MoP (molybdenum phosphide) (space group No. 194), (11-20) surface plane, film 12.9 angstroms in thickness; r²SCAN; WF: 4.59 eV
RuB2-type osmium diboride; GGA-PBE; electronic density of states near the Fermi level (within about 0.2 eV): 0.206 states/eV per atom
GeSb2Te4 (GST124) (space group No. 166); r²SCAN (remark: doubtful); electronic density of states near the Fermi level (within about 0.2 eV): 0.313 states/eV per atom
TaN (tantalum mononitride), (10-10) film, approximately 8 Å thick, with Nb on the outermost Ta sites; GGA-PBEsol; electronic density of states near the Fermi level (within about 0.2 eV): 0.415 states/eV per atom
Ta2NbC3 (space group No. 71), (001) surface plane, film 4.8 angstroms in thickness; DFT-LDA; WF: 4.55 eV
MgZn3S3Se (space group No. 38); GGA-PBE; average distance from Mg to its 4 nearest neighbors: 2.458 Å
TiMoC (space group No. 156); GGA-PBE; atomic volume: 12.6 Å³ per atom
ScGaAlN3 (space group Imm2), (010) surface, 6.6 Å film; HSE; computed bandgap energy: 3.04 eV
HfPdSi (space group Pnma), (001) surface, 7.5 Å film; r²SCAN; WF: 3.88 eV
TaW3Ag (space group No. 8), (010) surface plane, film 9.1 angstroms in thickness; GGA-PBE; WF: 4.84 eV
NiAs-type CrTe (space group P63/mmc), (10-10) surface, 3.5 Å film; r²SCAN; electronic density of states near the Fermi level (within about 0.2 eV): 0.326 states/eV per atom; spin polarisation in the vicinity of the Fermi level: 100 %; maximum site-projected spin moment: 3.942 μB
corundum-type indium(III) oxide (space group No. 167), (0001) surface plane, film 7.3 angstroms in thickness; HSE06@PBE; computed bandgap energy: 3.01 eV [lab value: bulk In2O3 (corundum (α), R-3c): optical gap 3.7 eV]
LaB6 (lanthanum hexaboride) (space group No. 221), substitutional C on the B site (C_B), 1 of 24 replaced; PET-OMat-S (machine-learned potential); substitution energy: 1.34 eV
SnGeTeSe (space group No. 8); GGA-PBE; atomic volume: 29.1 Å³ per atom
AgNO2 (silver nitrite) (space group No. 44), substitutional Au on the Ag site (Au_Ag), 1 of 8 replaced; HSE06@PBE; computed largest Eg near the Fermi energy: 2.499 eV; computed energy of the lowest unoccupied state relative to the highest occupied state: 2.499 eV
FeNiHf2O6 (space group No. 146); CHGNet 0.3.0 (machine-learned potential); VRH shear modulus G: 46.37 GPa; VRH-averaged elastic modulus E: 124.2 GPa; single-crystal elastic constant C11: 228.4 GPa; single-crystal elastic constant C12: 130.3 GPa; single-crystal elastic constant C13: 85.12 GPa; single-crystal elastic constant C33: 147.7 GPa
GeSi2N4 (space group R3m), O substituting for N (site 3 of 4), 1 in 16; PBE+D3 (remark: doubtful: it includes the strain energy of another functional's geometry); substitution energy: -0.37 eV
MgZnSi2O6 (space group No. 146), neutral F in an interstitial position (F_i), 40-atom supercell, referenced to the pure elements; GGA-PBEsol; energy of formation: 2.15 eV
CsK5Cl6 (space group No. 12), substitutional Te on the Cl site (Te_Cl) (next to 6 K), Te doping level: 16.7%; mBJ (remark: doubtful); M_tot per cell: 1 μB; maximum site-projected spin moment: 0.558 μB
KCu4As2 (space group R-3m), Zn substituting for As, 1 in 8; PET-OMAD-S (machine-learned potential); substitution energy: 0.91 eV
Co2Ag (space group P-3m1), Au substituting for Co, 12.5% Au; GGA-PBE; lattice constant a: 2.700 Å; cell parameter along the c axis: 6.631 Å; average distance from the dopant site to its 12 nearest neighbors: 2.723 Å; relative change in volume per atom: 4.639 %
ordered Hg0.5Cd0.5Te (space group No. 122); GGA-PBEsol (remark: doubtful: the k-mesh, or the interpolation on it, may be too coarse); single-crystal elastic constant C44: 17.96 GPa; Poisson's ratio (Voigt–Reuss–Hill average): 0.363; longitudinal wave velocity of the polycrystalline aggregate: 2.912 km s⁻¹; polycrystalline shear wave velocity: 1.349 km s⁻¹; elastic Debye temperature θD: 139.2 K
InGa5As3Sb3 (space group No. 156), substitutional Se on the Sb site (Se_Sb) (site 2 of 3), 1 of 9 replaced; MACE-MPA-0 (machine-learned potential); substitution energy: -0.41 eV
CdZn2O3 (space group No. 156); r²SCAN; computed largest Eg near the Fermi energy: 0.437 eV; computed energy of the lowest unoccupied state relative to the highest occupied state: 0.437 eV